DFT results

According to HSE06, ZnGeO3 (space group R32) has a calculated minimum direct energy gap of 3.831 eV.
According to r2SCAN+D3(BJ), B2Cl3I3 (space group P-6) has a volume per atom of 35.3 Å³ per atom.